[rev-vdW-DF2] ThSb2 (P4/nmm), (100) surface, 10.9 Å film: density of states within about 0.2 eV of the Fermi energy = 0.543 states/eV per atom
[DFT-PBE] BaAgAs (P63/mmc), (11-20) surface, 9.0 Å film (remark: doubtful: it includes the strain energy of another functional's geometry): surface energy per unit area = 0.67 J/m2
[DFT-PBEsol] titanium mononitride (TiN) (I4/mmm), (001) biaxial strain, ε∥ = -0.75%: density of states within about 0.4 eV of the Fermi energy = 0.404 states/eV per atom
[DFT-PBEsol] diamond-cubic Ge (Fd-3m), (111) surface, 6.6 Å film, hydrogen-capped: E_surf with the bulk solid and H2 molecules as reference states = 0.304 J/m2